Computed values

| Crystal | System | Method | Remark | Zero-point correction to the solution energy at the most stable site (from triplet S2 gas) [eV] |
|---|---|---|---|---|
| added sulfur atom in amorphous Ru50Ta50 | ensemble average over cells | r2SCAN meta-GGA | not checked against measurements; a learned potential made the glass | 0.04 |